First-principles data

GaMg₂CuS₄ [I-42m] by HSE06 → V/N 21 Å³/atom
FeMnGe [P-3m1] by r2SCAN → V/N 13 Å³/atom
BaSb₂B₂O₇ [R32] by r2SCAN → V/N 14 Å³/atom
Zn₂HgS₃ [Cmc2₁] by r2SCAN+rVV10 → V/N 21 Å³/atom